Computed values

According to DFT-r2SCAN, Pt replacing In (PtIn) in Al3InP4 (space group P-43m) (an ordered alloy) (remark: this charge state isn't settled) has a Bader charge of the Pt atom (defect charge +1) of -0.24 e, a Bader charge of the Pt atom (defect charge 0) of -0.22 e and a Bader charge of the Pt atom (defect charge -1) of -0.29 e.
At the r2SCAN+rVV10 level, Pt replacing Ga (PtGa) in zinc blende gallium antimonide (space group F-43m) shows a Bader charge of the Pt atom (defect charge 0) of -0.80 e, a Bader charge of the Pt atom (defect charge -1) of -0.87 e and a Bader charge of the Pt atom (defect charge -2) of -0.91 e.
At the r2SCAN+rVV10 level, interstitial Pt in rock-salt PbSe (space group Fm-3m) shows a Bader charge of the Pt atom (defect charge 0) of -0.44 e.